Calculated properties

When Ta2GaC(0001) on top of InS(101) is calculated with r²SCAN+rVV10 (remark: this method failed a lab check: work of separation), the interface separation energy is 3.17 J m⁻².
When GaF3(01-12) on top of 4H SiC(11-20) is calculated with r²SCAN+rVV10, the interface separation energy is 2.55 J m⁻², the d_min (film–substrate) is 1.64 Å and the dipole-induced potential shift at the interface is 3.09 eV.